Simulation summary

BaSrHg2Sb2 (space group P-3m1), at 2 GPa / hybrid DFT (HSE06) / average DOS within approximately ±0.2 eV of the Fermi level 0.261 states/eV per atom